Cs2SeBr6 (Fm-3m); rev-vdW-DF2; density: 4.46 g/cm³; energy above the convex hull of competing phases: -93 meV/atom